Computed values

compound & functional & result & lab value \\
\hline
Cu$_{2}$MnAl Heusler alloy & DFT (r2SCAN) & largest atomic moment 3.73 μB; magnetisation 0.86 T; size of the spin polarisation at Fermi level 9 %; lead of parallel spins over the best other order 96 meV per magnetic atom & ordered moment 4 μB (Heusler, for Mn), saturation magnetisation 0.912 T (0 K) \\
rhombohedral CsPbF$_{3}$ & DFT (r2SCAN) & calculated band gap 4.10 eV & - \\